{"compound": "Ca5B3N6", "space_group": "Im-3m", "method": "r²SCAN+rVV10", "density [g/cm³]": 2.68, "energy above competing phases [meV/atom]": 36, "cohesive energy [eV/atom]": 5.51, "states at Fermi level [per eV per atom]": 0.37}
{"compound": "barium thorium hafnium oxide Ba4ThHf3O12", "space_group": "No. 128", "method": "HSE06", "net moment [μB per atom]": 0.00}